Calculated properties

1. Ge<sub>4</sub>SiC<sub>5</sub> (R3m, #160), pressurized to 2 GPa: r2SCAN+rVV10 cell parameter a 3.009 Å, length of lattice vector c 47.09 Å, volumetric mass density 5.109 g/cm3, mean distance to the closest neighbouring atom 1.876 Å, shortest bond length from Si to its first coordination sphere 2.438 Å, distance from Si to its farthest first-shell neighbor 2.438 Å
2. L12 Pt3Ga (Pm-3m), +4.5% shear strain between [110] and [001]: r²SCAN mean distance to the closest neighbouring atom 2.722 Å, shortest bond length from Ga to its first coordination sphere 2.722 Å, distance from Ga to its farthest first-shell neighbor 2.810 Å
3. V<sub>2</sub>Hf<sub>3</sub>C<sub>2</sub>N<sub>3</sub> (R3m, #160): MACE-MPA-0 (machine-learned potential) K<sub>0</sub> 265 GPa
4. Ga<sub>2</sub>CS (I-42d, #122), with the lattice vectors of Al<sub>2</sub>CS: PBEsol K<sub>0</sub> 128 GPa
5. In2Al2NSb3 (Pmm2): r²SCAN ΔE<sub>f</sub> -0.2 eV atom⁻¹
6. V<sub>2</sub>TiHfSi<sub>4</sub> (Pmmm, #47): HSE06 ΔE<sub>f</sub> -0.4 eV atom⁻¹
7. TaTl<sub>2</sub>KSe<sub>4</sub> (I-42m, #121), with the lattice vectors of RbTl<sub>2</sub>TaSe<sub>4</sub>: rVV10 effective mass of electrons 1.00 m_0
8. CdAg<sub>2</sub>SiSeTe<sub>3</sub> (Cm, #8), Cm site ordering, fraction of unlike pairs = 50%: PET-OMAD-S (machine-learned potential) volume per atom 29 Å3/atom